DFT results

## Rb3InBr4 (I4/mmm)
r2SCAN+rVV10 results
in-plane (ab) electron effective mass: 0.42 m_e
effective mass of electrons along the crystallographic c axis: 4.5 m_e

## Cs2SrCaBi2 (P-4m2)
r2SCAN+rVV10 results
in-plane (ab) electron effective mass: 0.19 m_e
effective mass of electrons along the crystallographic c axis: 0.22 m_e

## CuMg2WO6 (P21/c)
r2SCAN results
conduction-band effective mass at 3° from the a axis: 3.0 m_e
electron effective mass along the b axis: 3.1 m_e
effective mass of electrons at an angle of 3° to the normal of the ab plane: 36 m_e

## N2S3O (Cc)
r2SCAN+rVV10 results
electron effective mass in a direction tilted 10 degrees from the c axis: 7.2 m_e
electron effective mass along the b axis: 14 m_e
electron effective mass m* along a direction tilted 10° from the reciprocal axis a*: 21 m_e

## Li3BiBr6 (C2)
r2SCAN+rVV10 results
electron effective mass along the b axis: 0.74 m_e
electron effective mass m* along a direction tilted 7° from the reciprocal axis a*: 0.99 m_e
electron effective mass in a direction tilted 7 degrees from the c axis: 4.8 m_e

## KScBr4 (C2/c)
r2SCAN+rVV10 results
effective mass of electrons along the crystallographic c axis: 8.2 m_e
electron effective mass along the b axis: 8.5 m_e
electron effective mass m* parallel to the reciprocal axis a*: 12 m_e

## samarium manganite (Pnma)
r2SCAN+U results
electron effective mass along the b axis: 0.55 m_e
electron effective mass along the a axis: 3.6 m_e
effective mass of electrons along the crystallographic c axis: 5.6 m_e

## KTlGeSeS2 (P-1)
r2SCAN+rVV10 results
m_e* (13° from [111]): 0.82 m_e
electron effective mass m* along a direction tilted 26° from the reciprocal axis a*: 1.0 m_e
m_e* (8° from [01−1]): 2.1 m_e

## CaCuPu2O8 (Cmmm)
r2SCAN results
electron effective mass along the a axis: 1.5 m_e
electron effective mass along the b axis: 2.2 m_e
effective mass of electrons along the crystallographic c axis: 2.9 m_e

## Cs2K4Cu2O5 (C2/m)
r2SCAN results
m_e* along [101]: 5.3 m_e

## K4AuI3 (Cmmm)
r2SCAN+rVV10 results
effective mass of electrons along the crystallographic c axis: 0.35 m_e
electron effective mass along the b axis: 0.78 m_e
electron effective mass along the a axis: 1.8 m_e

## BaCaBiH (P4/nmm)
r2SCAN+rVV10 results
in-plane (ab) electron effective mass: 0.66 m_e
effective mass of electrons along the crystallographic c axis: 0.44 m_e

## C12H10N2O4S (P-1)
r2SCAN+rVV10 results
conduction-band effective mass at 4° from the a axis: 16 m_e
effective electron mass at 4° to the b* axis: 24 m_e

## FeIn2AlO6 (R3)
r2SCAN+U results
in-plane (ab) electron effective mass: 8.9 m_e
effective mass of electrons along the crystallographic c axis: 29 m_e

## RbBeRhSe3 (Cmcm)
r2SCAN results
effective mass of electrons along the crystallographic c axis: 0.22 m_e
electron effective mass along the a axis: 21 m_e

## orthorhombic diantimony triselenide (Pnma)
r2SCAN+rVV10 results
electron effective mass along the b axis: 0.11 m_e
electron effective mass along the a axis: 0.22 m_e
effective mass of electrons along the crystallographic c axis: 0.29 m_e
lab value: electron mass = 2.2 m_e

## LaTa2O5N (Pc)
r2SCAN results
electron effective mass m* along a direction tilted 6° from the reciprocal axis a*: 0.59 m_e
electron effective mass in a direction tilted 6 degrees from the c axis: 1.6 m_e
electron effective mass along the b axis: 6.1 m_e

## Rb2MgNp2Se6 (C2/m)
r2SCAN+rVV10 results
electron effective mass along the a axis: 17 m_e
electron effective mass along the b axis: 18 m_e

## Cs3K2AgSb2 (R-3m)
r2SCAN+rVV10 results
in-plane (ab) electron effective mass: 0.25 m_e
effective mass of electrons along the crystallographic c axis: 0.20 m_e

## RbKTi4(PO4)6 (R-3)
r2SCAN results
in-plane (ab) electron effective mass: 12 m_e
effective mass of electrons along the crystallographic c axis: 9.7 m_e

## KBaTiF6 (C2/c)
r2SCAN+U results
m_e* (7° from [10−1]): 46 m_e

## Rb2Zn3PtF12 (R-3m)
r2SCAN results
in-plane (ab) electron effective mass: 10 m_e
effective mass of electrons along the crystallographic c axis: 9.8 m_e

## Na2AgBiBr6 (R3)
r2SCAN+rVV10 results
in-plane (ab) electron effective mass: 1.1 m_e
effective mass of electrons along the crystallographic c axis: 0.55 m_e

## Cu5O4(AsO4)2 (P-1)
r2SCAN results
m_e* (21° from [111]): 2.1 m_e
m_e* (7° from [1−1−1]): 3.7 m_e
m_e* (11° from [01−1]): 6.7 m_e

## Rb6AuH2Cl3 (C2/m)
r2SCAN+rVV10 results
electron effective mass along the b axis: 0.38 m_e
electron effective mass in a direction tilted 11 degrees from the c axis: 2.1 m_e
electron effective mass m* along a direction tilted 11° from the reciprocal axis a*: 4.0 m_e

## RbKRe2O8 (C2/m)
r2SCAN results
electron effective mass in a direction tilted 9 degrees from the c axis: 4.0 m_e
electron effective mass m* along a direction tilted 9° from the reciprocal axis a*: 6.2 m_e
electron effective mass along the b axis: 9.8 m_e

## K3InSb2 (Ibam)
r2SCAN+rVV10 results
electron effective mass along the a axis: 0.55 m_e
effective mass of electrons along the crystallographic c axis: 0.64 m_e
electron effective mass along the b axis: 0.77 m_e

## C-type vanadium(III) metaphosphate (Cc)
r2SCAN+U results
electron effective mass m* along a direction tilted 20° from the reciprocal axis a*: 15 m_e
electron effective mass in a direction tilted 20 degrees from the c axis: 23 m_e

## Bi5Al3Br12 (R-3c)
r2SCAN+rVV10 results
in-plane (ab) electron effective mass: 3.7 m_e
effective mass of electrons along the crystallographic c axis: 4.3 m_e

## C10H8N2S2 (C2221)
r2SCAN+rVV10 results
electron effective mass along the a axis: 1.8 m_e
effective mass of electrons along the crystallographic c axis: 11 m_e
electron effective mass along the b axis: 15 m_e

## Al2MoO4(SeO3)2 (Pnma)
r2SCAN results
electron effective mass along the b axis: 9.6 m_e
electron effective mass along the a axis: 11 m_e
effective mass of electrons along the crystallographic c axis: 13 m_e

## FrAt2 (C2/m)
r2SCAN+rVV10 results
m_e* along [101]: 0.077 m_e
electron effective mass along the b axis: 10 m_e
m_e* (2° from [10−1]): 13 m_e